{"compound": "AlMg4Na", "space_group": "P-6m2, no. 187", "method": "r²SCAN+rVV10", "K_0 [GPa]": 34}
{"compound": "Co5Ga2C", "space_group": "Cmmm", "method": "r2SCAN", "K_0 [GPa]": 181}
{"compound": "Y2O2Se (yttrium oxyselenide)", "space_group": "P-3m1, no. 164", "method": "r²SCAN+rVV10", "K_0 [GPa]": 121}
{"compound": "Zn2Ni8Sr5NaSi2", "space_group": "P-3m1, no. 164", "method": "r²SCAN+rVV10", "K_0 [GPa]": 46}
{"compound": "Fe4NaGe2", "space_group": "P4_2/mnm, no. 136", "method": "r2SCAN", "K_0 [GPa]": 90}
{"compound": "Hf5ScN3", "space_group": "C2/m, no. 12", "method": "r2SCAN", "K_0 [GPa]": 190}
{"compound": "Ga2Ni7O10", "space_group": "Cm, no. 8", "method": "r²SCAN+U", "K_0 [GPa]": 200}
{"compound": "Ti6Au3N4", "space_group": "P3m1, no. 156", "method": "r2SCAN", "K_0 [GPa]": 192}
{"compound": "BeSn(BO3)2", "space_group": "R-3", "method": "r2SCAN", "K_0 [GPa]": 187}
{"compound": "CoMnO4", "space_group": "C2/c", "method": "r²SCAN+U", "K_0 [GPa]": 113}
{"compound": "CsTlW2O8", "space_group": "P-3", "method": "r²SCAN+U", "K_0 [GPa]": 13}
{"compound": "VSb2 (vanadium diantimonide)", "space_group": "I4/mcm, no. 140", "method": "r2SCAN", "K_0 [GPa]": 71}